{"compound": "monoclinic Np₂Fr₂O₇", "space_group": "#12", "method": "DFT (r2SCAN)", "second-order elastic constant C11 [GPa]": 154, "second-order elastic constant C12 [GPa]": 67.6, "second-order elastic constant C13 [GPa]": 25.3, "second-order elastic constant C22 [GPa]": 113, "second-order elastic constant C23 [GPa]": 21.7, "second-order elastic constant C33 [GPa]": 50.4}